DFT results

MoSn3Ba4O12 in I4/mmm, #139
functional: r2SCAN+U shifted to the HSE06 gap
n∞: 2.09
electronic contribution to the dielectric constant: 4.37
real refractive index (589 nm): 2.15
Δn (long-wavelength limit): 0.037
589 nm birefringence: 0.047
direct absorption onset at α = 1 μm⁻¹: 3.41 eV

Sn5Ag3Ca2 in Cmc2_1, #36
functional: r2SCAN
average Ca Bader charge: 1.39 e
average Ag Bader charge: -0.58 e
average Sn Bader charge: -0.21 e

Y5Cu2Sn in I4/mcm
functional: r2SCAN
electron occupation of the 5p subshell per tin atom: 3.3
occupied Sn 5p band center relative to the Fermi level: -2.10 eV

RhAgRbCl6 in P312, #149
functional: r2SCAN+rVV10
magnetic moment per atom: 0.1 μ_B/atom

Ca2NF in R3m, #160
functional: r2SCAN
electron effective mass in the ab plane: 0.42 m0
c-axis electron effective mass: 0.54 m0

Sn6YSr in P4/mmm, #123
functional: r2SCAN
elastic shear modulus: 24.8 GPa
Young's modulus E: 64.5 GPa
Poisson's ratio ν: 0.30
theoretical density: 6.82 g/cc
bulk modulus B: 53.6 GPa
universal anisotropy index A^U: 0.45

In4ZnMg2Sr in R-3m, #166
functional: r2SCAN
ε″ (interband, 3 eV): 9.1
ε″ (interband, 5 eV): 2.0

RhAl2Ac3O9 in P-3m1, #164
functional: r2SCAN
E_form: -3.2 eV atom⁻¹

AuIrSr2N in P4/mmm, #123
functional: r2SCAN
V/N: 22 Å^3/atom

BiTi2Zr2Sb in I4mm, #107
functional: r2SCAN
C11: 150 GPa
C12: 89.6 GPa
C13: 87.6 GPa
C33: 188 GPa
C44: 27.8 GPa
C66: 111 GPa

In2CdHgI4 in C2/m, #12
functional: r2SCAN+rVV10
E_form: -0.5 eV atom⁻¹

Cu3Pt12Pd in P4/mmm, #123
functional: r2SCAN
average Bader volume per Pd atom: 13.4 Å3
average Bader volume per Pt atom: 15.9 Å3
average Bader volume per Cu atom: 9.8 Å3

LiNa2CsH4 in Cmcm, #63
functional: r2SCAN
average electron effective mass: 1.00 m0

Pt3Ag2Se8 in C2/m, #12
functional: r2SCAN
average Ag Bader charge: 0.38 e
average Pt Bader charge: 0.18 e
average Se Bader charge: -0.16 e

VSrTeO6 in P312, #149
functional: r2SCAN
magnitude of CQ(O): 5.33 MHz
highest nuclear quadrupole resonance frequency of oxygen: 1.55 MHz

AlHgKF6 in P-31c, #163
functional: r2SCAN
magnitude of CQ(Al): 0.540 MHz
highest nuclear quadrupole resonance frequency of aluminum: 0.162 MHz
Vzz at the F nucleus: -6.41 ×10²¹ V/m²
(Vxx − Vyy)/Vzz at the F site: 0.90

BaSr8As6 in R-3
functional: r2SCAN+rVV10
electron DOS mass mde: 0.85 m0
Nc at 300 K: 2e+19 cm^-3
energy separation between the two lowest conduction bands: 0.18 eV
hole eff. mass: 0.50 m0
hole density-of-states effective mass: 0.81 m0
Nv at 300 K: 1.8e+19 cm^-3

Sc4C2PS in P-6m2
functional: r2SCAN
plasma frequency ωp: 3.55 eV
Fermi velocity vF (rms): 7.44 ×10⁵ m/s
ρ·λ: 29.7 ×10⁻¹⁶ Ω m²
smallest principal plasma frequency: 0.37 eV
maximum plasma frequency: 4.34 eV
resistivity–mean free path product along the best axis: 20.0 ×10⁻¹⁶ Ω m²

In2Se3 in P-3m1, #164
functional: r2SCAN+rVV10
energy separation between the two highest valence bands: 0.15 eV

Zr8Sc in I4/mmm, #139
functional: r2SCAN
ε′(633 nm): -5.6
ε″(633 nm): 17

Cd2HgSeS2 in Cmc2_1, #36
functional: r2SCAN+rVV10
electron occupation of the 5d subshell per mercury atom: 10
normalized first moment of the occupied Hg 5d projected density of states about the VBM: -6.21 eV
electron occupation of the 4d subshell per cadmium atom: 10
normalized first moment of the occupied Cd 4d projected density of states about the VBM: -7.86 eV
electron occupation of the 4p subshell per selenium atom: 5.1
normalized first moment of the occupied Se 4p projected density of states about the VBM: -1.98 eV

NpLiCs2Br6 in Fm-3m, #225
functional: r2SCAN+rVV10
minimum lithium–bromine bond distance d_min: 2.70 Å
minimum neptunium–bromine bond distance d_min: 2.86 Å
minimum cesium–bromine bond distance d_min: 3.93 Å

FrTe3Se in P-1, #2
functional: r2SCAN+rVV10
E_form: -0.5 eV atom⁻¹

Sn3ZnSr2 in Pmm2, #25
functional: r2SCAN
electron occupation of the 3d subshell per zinc atom: 10
occupied Zn 3d band center relative to the Fermi level: -7.99 eV
electron occupation of the 5s subshell per tin atom: 1.5
occupied Sn 5s band center relative to the Fermi level: -7.94 eV
electron occupation of the 5p subshell per tin atom: 3.5
occupied Sn 5p band center relative to the Fermi level: -2.73 eV

C4H12AlLi in P21/c
functional: r2SCAN+rVV10
Vzz at the Li nucleus: 0.087 ×10²¹ V/m²
(Vxx − Vyy)/Vzz at the Li site: 0.79
magnitude of CQ(Li): 0.084 MHz
highest nuclear quadrupole resonance frequency of lithium: 0.046 MHz
Vzz at the Al nucleus: 0.84 ×10²¹ V/m²
(Vxx − Vyy)/Vzz at the Al site: 0.43

Au5Cu2Ca4 in P2/m, #10
functional: r2SCAN
E_form: -0.6 eV atom⁻¹

Pt2RhHf in P4/mmm, #123
functional: r2SCAN
E_form: -1.1 eV atom⁻¹

MnTa6C3S6 in C2/m
functional: r2SCAN
remark: metallic, and in good metals electrons carry most of the heat
K/G: 1.55
vl: 4.67 km s⁻¹
S-wave velocity VS: 2.75 km s⁻¹
average elastic wave velocity vm: 3.05 km s⁻¹
Debye temperature: 363 K
κ_min: 0.90 W/m·K

SnGa2Mg5 in I4/mcm, #140
functional: r2SCAN
bare Drude plasma energy: 4.81 eV
minimum Drude plasma frequency over polarization directions: 4.67 eV
lowest-energy plasmon: 12.74 eV
plasmonic figure of merit −ε′/ε″ at 633 nm: 0.36
opaque-surface solar absorptance α_sol: 29 %
daylight transmission at 10 nm thickness: 15 %

Al4Au3Cu7 in C2/m, #12
functional: r2SCAN
Cu 3d PDOS at EF (states/eV/Cu atom): 0.099
Au 5d PDOS at EF (states/eV/Au atom): 0.097
Al 3p PDOS at EF (states/eV/Al atom): 0.41

TcNaCsBr6 in P-31c, #163
functional: r2SCAN+rVV10 shifted to the HSE06 gap
n⊥c (λ = 589 nm): 1.97
refractive index nc at 589 nm: 1.95

Mg3Ni2Ga9 in Immm
functional: r2SCAN
average Bader volume per Mg atom: 6.5 Å3
average Bader volume per Ni atom: 15.3 Å3
average Bader volume per Ga atom: 19.5 Å3